Simulation summary

Compound & Space group & Case & Method & Remark & Result \\
\hline
Si3C & Imm2 & (110)-oriented surface, film thickness 12.9 Å & r²SCAN & - & surface formation energy 1.6 J/m^2 \\
YScTaNbO8 & P2 & - & PBEsol & doubtful & conduction-band effective mass 2.63 m₀ \\
SnGe4 & C2/m & (100) surface, 6.1 Å film, hydrogen-capped & r²SCAN & - & E_vac − E_VBM 4.9 eV \\
H4Pb2CuO4BrCl & P4mm & - & SevenNet-0 (machine-learned potential) & - & incompressibility 28 GPa \\
zinc silicon nitride & R-3m & (11-20)-oriented surface, film thickness 7.1 Å & revPBE+D3(BJ) & doubtful: the cell's symmetry or starting geometry may have kept it from a lower structure & calculated lowest direct bandgap 0.289 eV \\
Sr2Pd2In & C2/c & - & r²SCAN & - & average bond length from Sr to its 15 closest atoms 3.554 Å \\
LiIn & Pm-3m & neutral In-on-Li antisite defect (In_Li), supercell size: 32 atoms, chemical potential limit: In-rich & r²SCAN & - & E_form 0.4 eV \\
sodium hexafluorocobaltate & Fm-3m & - & PBEsol & - & density 3.028 g/cm³; average distance from each atom to its closest neighbor 2.117 Å; a-axis lattice constant 8.096 Å; average bond length from Na to its 6 closest atoms 2.626 Å \\